tetragonal VMnGa [I4mm]
functional: hybrid DFT (HSE06)
volume: 12.4 Å³/atom

rock-salt MgSe [Fm-3m]
functional: r2SCAN+D3(BJ)
volume: 20.1 Å³/atom